crystal, space group, system, method, remark, surface energy [J/m²]
Ba2C3, Pnnm, (110) surface, r²SCAN, -, 0.49
AlNi6Nb(001) surface, "P4/mmm, No. 123", treated as non-magnetic, r²SCAN, -, 2.52
TaErHoB6(10-13) surface, "P6mm, No. 183", -, r2SCAN+rVV10, -, 2.70
CaNa2SiO4(111) surface, "P2_13, No. 198", another cut of the same face, r²SCAN, perhaps lowered by a distortion, 0.70
AlCuNi2(210) surface, "Fm-3m, No. 225", -, r²SCAN, -, 2.26
SnCuBaRbSe4(130) surface, "I-4, No. 82", -, r²SCAN, may be polar, 0.31
CdAg2SiTeSe3(111) surface, "Cm, No. 8", -, r2SCAN+rVV10, -, 0.42
ZrCrSi, P4/nmm, (111) surface, r²SCAN, -, 1.85